First-principles data

As2CuSe (P3m1) | DFT-LDA | softest optical mode frequency at q = 0 (negative if unstable) 53.74 cm^-1
V10Mo (C2/m) | GGA-PBEsol | softest optical mode frequency at q = 0 (negative if unstable) 147.1 cm^-1
Pd2InAl (P4/mmm) | PET-OMat-S (machine-learned potential) | softest optical mode frequency at q = 0 (negative if unstable) 80.89 cm^-1
MnPd4 (I4/m) | PET-OMat-S (machine-learned potential) (remark: not the ground state) | softest optical mode frequency at q = 0 (negative if unstable) 113.4 cm^-1
Mo5Ti2 (R-3m) | GGA-PBEsol | softest optical mode frequency at q = 0 (negative if unstable) 155.6 cm^-1
Cd2ZnTe3 (C2) | GGA-PBEsol | softest optical mode frequency at q = 0 (negative if unstable) 36.29 cm^-1
Ir3Sc2Zn (P-3m1) | GGA-PBEsol | softest optical mode frequency at q = 0 (negative if unstable) 113.7 cm^-1
ordered Hf0.5Ti1.5Cu (P4mm) | GGA-PBEsol | softest optical mode frequency at q = 0 (negative if unstable) 88.30 cm^-1
Ga2Ir2Ta2Zr (R-3m) | PET-OMat-S (machine-learned potential) | softest optical mode frequency at q = 0 (negative if unstable) 81.47 cm^-1
CoPt4 (R-3m) | MEAM (force field) | softest optical mode frequency at q = 0 (negative if unstable) 50.71 cm^-1
B3V (R-3m) | PET-MAD-S 1.6 (machine-learned potential) | softest optical mode frequency at q = 0 (negative if unstable) 206.3 cm^-1
BaCuO6Te (P312) | GGA-PBEsol | softest optical mode frequency at q = 0 (negative if unstable) 88.97 cm^-1